pristine rhodium (111) substrate, surface Rh atom (bonded to 9 Rh, and to Cl of the adsorbate; 0.1 Å above the adsorbate-free surface's top heavy atom; one of 4 alike) beside intact adsorbed Si2Cl6, coverage 1.01 per nm²
functional: r2SCAN+rVV10
remark: at best metastable, as a reacted form is lower
length of the shortest rhodium–rhodium bond: 2.67 Å
length of the longest rhodium–rhodium bond: 2.73 Å
length of the Rh-Cl bond to the adsorbed species: 2.51 Å